Calculated properties

Crystal  Space group  Case  Theory  Remark  Result
diamond-cubic Ge  Fd-3m  Cu on Ge's site, net spin 1 μB at charge -2 and 0 μB at charge -3  HISS  this method missed its lab check  (2-/3-) thermodynamic transition level above the valence band edge 0.73 eV; (2-/3-) thermodynamic transition level below the conduction band edge 0.33 eV
4H-silicon carbide  -  platinum dopant on a silicon site, most favourable atomic arrangement for each defect charge  DFT-HSE06  the spin is unsure; not checked against measurements  (1+/0) thermodynamic transition level above the valence band edge 1.20 eV; dε(+1/0)/dP, referenced to the VBM 5 meV/GPa; pressure derivative of the (+1/0) level depth below the conduction-band minimum -2 meV/GPa